Calculated properties

Within transition-state theory on r2SCAN+rVV10, bis(cyclopentadienyl)dihydridomolybdenum adsorbed on a full inhibitor layer of acetylacetone (enol) (bound by Hacac → C5H7O2* + ½ H2; 3.4 per nm²) on clean TiN(100) (1.78 nm² cell, gas at 10 Pa) (remark: not checked against measurements; with estimated vibrations) is found to have a log10(θ) at adsorption-desorption equilibrium for the intact molecule, 250 °C, reactions ignored of -8.5.

Within DFT-PBEsol, the band of the rock of CH3 bonded to Si (the highest in wavenumber of 3 such; 3 modes per cell) at the reacting site after the step O-H* + SiMe3Cl → O-SiMe3* + HCl on SiO$_{2}$ (amorphous, surface OH: 4.1 nm⁻²) (1.5 nm² cell) (remark: not checked against measurements; one small patch, and a learned potential made the glass; the product may have lower forms; rough, from few k-points) is found to have an absolute IR intensity A per cell (E ∥ surface, both directions summed) of 330 km/mol.

Mo(HCl)(NH$_{2}$)Cl$_{4}$(ads) on β-Mo$_{2}$N(001) (Mo/N-term.) was studied in RPBE//rev-vdW-DF2 (remark: the same calculation in rev-vdW-DF2 missed its lab check; some starts fell apart, so it may be short-lived), where its formation energy referenced to solid Mo and gas-phase HCl, NH$_{3}$ and H$_{2}$ equals -1.93 eV.

hydrogen interstitial (H_i) in a-In-Ga-Zn-O with In:Ga:Zn = 5:1:6 (162-atom sample no. 5, Fermi level at the conduction band minimum, against ½H2) was studied in DFT-HSE06 (remark: a learned potential made the glass; the activation energy is too high, to judge by measurements), where its formation plus migration energy for long-range diffusion, from the lowest-energy site, charge state +1 equals -0.02 eV.